{"compound": "Th-Ir-Bi compound ThIrBi", "space_group": "F4̄3m", "system": "(110) facet, 12.0 Å film", "method": "DFT-r2SCAN", "surface energy γ [J m⁻²]": 1.06}
{"compound": "Mn-Fe-Sn compound Mn₂FeSn", "space_group": "F4̄3m", "system": "(110) facet, 6.3 Å film", "method": "DFT-HSE06", "remark": "doubtful: it includes the strain energy of another functional's geometry", "surface energy γ [J m⁻²]": 0.68}
{"compound": "Sc-Rh-Ag compound Sc₅RhAg₄", "space_group": "P4/mmm", "system": "(101) facet, 9.7 Å film", "method": "DFT-PBEsol", "surface energy γ [J m⁻²]": 1.53}
{"compound": "AgIn3", "space_group": "P-6m2", "system": "(11-20) surface, 6.5 Å film", "method": "SCAN+rVV10", "remark": "doubtful: it includes the strain energy of another functional's geometry", "surface energy γ [J m⁻²]": 0.43}
{"compound": "Co-Cu-In-Bi compound CoCuInBi", "space_group": "Pmc2₁", "system": "(110) facet, 6.4 Å film", "method": "WC", "remark": "doubtful: it includes the strain energy of another functional's geometry", "surface energy γ [J m⁻²]": 0.72}
{"compound": "scandium iron germanide (ScFe₆Ge₆)", "space_group": "P6/mmm", "system": "(101̄1) facet, 11.3 Å film", "method": "DFT-PBEsol", "remark": "not the ground state", "surface energy γ [J m⁻²]": 1.76}
{"compound": "calcium ruthenium carbide (CaRu₂C₂)", "space_group": "I4/mmm", "system": "(100) facet, 7.5 Å film", "method": "TM", "remark": "doubtful: it includes the strain energy of another functional's geometry", "surface energy γ [J m⁻²]": 1.83}
{"compound": "FrRb2Br3", "space_group": "P-3m1", "system": "(10-10) surface, 8.6 Å film", "method": "DFT-PBEsol", "surface energy γ [J m⁻²]": 0.28}